Crystal	Symmetry	Theory	Result
Nb2CBi	P-3m1	r2SCAN	enthalpy of formation -0.38 eV/atom
Ni9Sn	Cmmm	r2SCAN	volume 11.4 Å³/atom